Calculated properties

compound	symmetry	system	functional	remark	result
rhombohedral ZnInGaO4	#160	Zr-on-Ga substitution, ordered cell, defect charge +1	HSE06	its small supercell probably lowers the symmetry	on-site force constant of Zr (softest direction) 24.4 eV/Å²; on-site force constant of Zr (intermediate direction) 31.9 eV/Å²; on-site force constant of Zr (stiffest direction) 32.0 eV/Å²
amorphous mixed oxide of indium, gallium and zinc in the atomic proportions 3:2:1	-	O atom (bonded to 2 In, 1 Ga and 1 Zn; 3.85 Å from the defect) at interstitial H (charge -1; as a hydroxyl; nearest metals Zn at 2.6 Å, Ga at 2.6 Å, In at 2.8 Å, Ga at 2.9 Å and Zn at 3.3 Å)	r²SCAN	not checked against measurements; a learned potential made the glass; metals trap two of the electrons, and in HSE06 such forms are almost never as stable as charge +1; includes a lasting rearrangement of the glass; without the cell's charged background, about 0.2 eV higher per unit of positive charge; with the core hole its sign may differ	initial-state O 1s binding-energy shift (relative to its element's mean in the defect-free film) -0.13 eV; initial-state O 1s binding-energy shift (relative to the same atom without the defect) 0.15 eV
interstitial N in the subsurface of Ni/Si-terminated NiSi(111)	-	axes b < a < c, the most weakly bound atom of an adsorbed layer of 5.2 N atoms/nm² (4 per cell), with the others left on the surface, most stable site 2.15 to 4.3 Å deep	rev-vdW-DF2	the layer reconstructs the surface, and other reconstructions may be lower	largest displacement of a host atom (in the cell, from all its N atoms together) 1.59 Å; strain energy of the host lattice (in the cell, from all its N atoms together) 2.79 eV
a single W adatom on Ta(110) with Sn in a quarter of its top layer	-	-	transition-state theory on r2SCAN+rVV10	not checked against measurements; a lower route may have been missed; the added element's arrangement is assumed	rate per path of hopping in the easiest direction (25 °C) 5.6e-21 s⁻¹; rate per path of hopping in the easiest direction (100 °C) 2.3e-14 s⁻¹; rate per path of hopping in the easiest direction (250 °C) 8.1e-07 s⁻¹; rate per path of hopping in the easiest direction (400 °C) 0.012 s⁻¹